First-principles data

An O atom (bonded to 2 In and 1 Zn; to 2 In, 1 Ga and 1 Zn without the defect; 1.54 Å from the defect) at interstitial H (charge -1; as a hydroxyl; nearest metals Ga at 2.4 Å, Ga at 2.4 Å, Zn at 2.5 Å, In at 3.1 Å and In at 3.2 Å) in amorphous InGaZnO4 (cooled at 3 K/ps) was studied in LAK on r2SCAN geometries (remark: such values missed their lab check; a learned potential made the glass; metals trap two of the electrons, and in HSE06 such forms are almost never as stable as charge +1; includes a lasting rearrangement of the glass), where its NQCC C_Q for ¹⁷O equals -2.36 MHz.